{"compound": "EuFSbZn(100) surface", "space_group": "P4/nmm", "system": "8.5 Å thin film", "method": "HSE06 hybrid DFT", "ionization potential (IP) [eV]": 3.40}